* vanadium monoxide (space group I4/mmm), Ti_V, 1 in 16: DFT-PBE lattice constant a 3.038 Å, lattice constant c 4.260 Å, mean distance from the doped site to its 6 nearest neighbours 2.180 Å, change in volume per atom 0.422 %
* cadmium zinc sulfide (Cd₂ZnS₃) (space group C2), (100)-oriented surface, 18.0 Å film: PBE0@PBE electron affinity 3.78 eV
* Cr-Fe-Al compound CrFeAl₂ (space group P4/mmm), Mo_Cr, 1 in 8: DFT (LDA) substitution energy -0.07 eV
* 2H-tin disulfide, two-dimensional crystal, 2 layers: PBE+D3(BJ) mean distance to the nearest neighbour 2.583 Å, height between the outermost atoms 8.793 Å, mean spacing of the layers 5.829 Å
* Ge₂SSe (space group P2₁/m), two-dimensional crystal, 2 layers: WC electron affinity 3.68 eV
* In2Ga5P7 (space group Imm2), Hg substituting for Ga (site 1 of 3), 20% Hg: DFT-r2SCAN lattice constant a 3.942 Å, lattice constant b 28.14 Å, lattice constant c 5.638 Å, mean distance from the doped site to its 4 nearest neighbours 2.521 Å, change in volume per atom 2.844 %
* sodium platinum hydride (Na₂PtH₆) (space group Fm3̄m), (110)-oriented surface, 10.2 Å film: PBE0@PBE electron affinity 1.95 eV
* indium aluminum phosphide (In₂AlP₃) (space group P3m1), (112̄0)-oriented surface, 4.1 Å film: DFT-PBE electron affinity 3.64 eV
* brookite TiO2 (space group Pbca), (010) surface, 13.8 Å film: PBE+U (remark: doubtful: it includes the strain energy of another functional's geometry) surface energy 1.11 J/m² [measured: TiO2 (brookite, Pbca): mean surface energy = 1 J/m² (calorimetry)]
* Ru-Ga-Al compound Ru₆Ga₅Al (space group Pmmm), Vac_Ga⁰ (site 2 of 3), 24-atom cell: DFT-PBE density of states within about 0.4 eV of the Fermi level 1.006 states/eV per atom
* Os-Al compound OsAl₂ (space group I4/mmm), under -1.6% of biaxial strain in the (001) plane: DFT-PBEsol calculated widest gap near the Fermi level 0.350 eV, calculated gap between filled and empty levels 0.350 eV
* hafnium zirconium titanium oxide (HfZr₂TiO₈) (space group I4̄), Sb_Ti, 1 in 4: DFT-r2SCAN lattice constant a 5.050 Å, lattice constant c 10.46 Å, mean distance from the doped site to its 4 nearest neighbours 2.015 Å, change in volume per atom 1.122 %